First-principles data

LDA predicts that LiI (P-3m1) has a minimum optical phonon frequency ω_min at the Γ point (imaginary modes negative) of 46.69 cm^-1.